rVV10 run on Ti2ZrMoS8 (space group P2/m, #10), fixed Ti2ZrMoSe8 cell finished: density of states within about 0.4 eV of the Fermi energy = 0.360 states/eV per atom, spin polarisation near the Fermi level = 41.08 %, highest spin moment of any atom = 1.364 μB
r2SCAN+rVV10 run on Ta4ZrTe10 (space group R3m, #160) finished: cell volume per atom = 28.0 Å³ per atom
DFT-HSE06 run on Mg6Te5Se (space group C2/m, #12) (remark: doubtful) finished: average electron effective mass = 0.22 m0
DFT (LDA) run on BaPb2Te3 (space group P-3m1, #164), -1% (0001) biaxial strain finished: directionally averaged hole effective mass (harmonic mean) = 0.282 m0, median optical excitation energy = 2.732 eV
SCAN+rVV10 run on Mo4Co3Ir (space group Pmm2, #25), under an applied pressure of 4 GPa finished: density of states within about 0.2 eV of the Fermi energy = 0.864 states/eV per atom
SevenNet-l3i5 (machine-learned potential) run on Fe4CoIn5 (space group P4/mmm, #123) finished: modulus of rigidity (Hill average) = 26.78 GPa, Young's modulus E in the Hill approximation = 75.66 GPa, elastic stiffness c11 = 155.0 GPa, elastic stiffness c12 = 143.9 GPa, elastic stiffness c13 = 140.0 GPa, elastic stiffness c33 = 145.3 GPa
DFT-HSE06 run on MnCdAl2 (space group I4/mmm, #139) (remark: not the ground state) finished: net magnetization = 0.98 μ_B/atom
DFT-PBEsol run on HfCo4Ge3 (space group I4/mmm) finished: min. optical phonon freq. at Γ (imag. as negative) = 94.55 cm-1
PBEsol+DMFT run on YTiPt6 (space group P4/mmm, #123) finished: computed bandgap energy = 0.00 eV
DFT-r2SCAN run on Zr2SiGe (space group Fm-3m), at 12 GPa finished: a-axis length = 6.492 angstrom, calculated density = 6.873 g/cm³, average distance from each atom to its closest neighbor = 2.811 angstrom, avg. NN distance at the Zr site (8 neighbors) = 2.811 angstrom
PBEsol+DMFT run on PtNiF2 (space group R-3m), +2.4% biaxial strain in the (0001) plane finished: highest long-lived on-site d-electron moment in the paramagnetic (PM) phase = 1.928 μB, maximum instantaneous local moment of a d shell = 1.946 μB
r2SCAN+D3(BJ) run on CS2 (space group Pnma) finished: computed bandgap energy = 3.09 eV
DFT (LDA) run on BaAu2Al2 (space group P4/nmm, #129), under an applied pressure of 2 GPa finished: density of states within about 0.2 eV of the Fermi energy = 0.608 states/eV per atom
r2SCAN+D3(BJ) run on molybdenum(IV) sulfide (space group R-3m, #166) finished: elastic stiffness c13 = 17.10 GPa, elastic stiffness c33 = 63.87 GPa, elastic stiffness c44 = 18.39 GPa, polycrystalline Poisson's ratio ν (Hill average) = 0.175
DFT-r2SCAN run on Ba5As3 (space group P63/mcm), +1.5% biaxial strain in the (0001) plane finished: cell volume per atom = 38.4 Å³ per atom
DFT-r2SCAN run on Hf2VAl (space group P4/mmm, #123), fixed Hf2VIn cell finished: spin polarisation near the Fermi level = -66.73 %, highest spin moment of any atom = 1.872 μB
PET-OMat-S (machine-learned potential) run on HfV3Mo2Ge4 (space group Amm2, #38) (remark: without LO-TO splitting) finished: highest-frequency Γ mode without LO–TO splitting = 301 cm-1
DFT-HSE06 run on Lu2Cu2SrPbSe6 (space group Amm2, #38) finished: a-axis length = 10.46 angstrom, unit-cell parameter b = 4.046 angstrom, c-axis length = 13.52 angstrom, calculated density = 7.231 g/cm³, average distance from each atom to its closest neighbor = 2.630 angstrom
PET-OMat-S (machine-learned potential) run on PbGe2SeTe2 (space group Cm, #8) finished: E_form = -0.24 eV/atom
DFT-PBEsol run on Ag2ZnGeS2Se2 (space group Fmm2, #42) finished: cell volume per atom = 22.5 Å³ per atom
DFT (LDA) run on chromium monoxide (space group P42/mmc, #131) finished: net magnetization = 0.00 μ_B/atom
DFT-r2SCAN run on PdMnO2 (space group R-3m, #166) finished: cell volume per atom = 11.6 Å³ per atom
DFT-PBEsol run on Co5Pt4Ni (space group Pmmm, #47) finished: bulk elastic modulus = 248 GPa
DFT-r2SCAN run on Al3BiTe2 (space group I4/mmm, #139), fixed In3BiTe2 cell finished: average distance from each atom to its closest neighbor = 3.000 angstrom, avg. NN distance at the Al site (6 neighbors) = 3.122 angstrom
HLE16 run on Ba3As2S8 (space group P-3m1), +1.5% biaxial strain in the (0001) plane finished: threshold energy for strong absorption (10 per micrometer) = 3.070 eV, R at 589 nm = 16.12 %, index of refraction at 589 nm = 2.342, k (589 nm) = 0.012, index of refraction at 193 nm = 2.335, k (193 nm) = 1.901
TASK run on NiTi (space group P31m, #157) (remark: doubtful: the average over energy may be far from the value at the Fermi level itself, and can even change the other way) finished: density of states within about 0.4 eV of the Fermi energy = 0.842 states/eV per atom
HSEsol run on C15 TiCr2, under an applied pressure of 16 GPa finished: density of states within about 0.2 eV of the Fermi energy = 0.332 states/eV per atom
AM05 run on MgVN2 (space group P63/mmc, #194) finished: cell volume per atom = 9.0 Å³ per atom
PET-MAD-S 1.6 (machine-learned potential) run on Sc4GeSe3 (space group P2/c), -1% biaxial strain in the (001) plane finished: total energy per atom referenced to zero strain = 1.811 meV atom⁻¹, average in-plane stress (tensile positive) = -1.433 GPa
DFT-PBEsol run on cesium hexachlorotantalate(V) (space group C2/m, #12) (remark: doubtful) finished: directionally averaged hole effective mass (harmonic mean) = 3.960 m0
DFT-r2SCAN run on NiAs-type scandium monotelluride, -1% (10-10) biaxial strain (remark: doubtful) finished: ⟨v_F⟩ = 2.963 10⁵ m/s
DD-r2SCANH run on AgInSe2 (space group P42/m), -1% uniaxial strain along [100] finished: computed bandgap energy = 3.94 eV; vs lab value: unstrained AgInSe2 (phase not stated): band gap 1.19 eV (direct, bulk)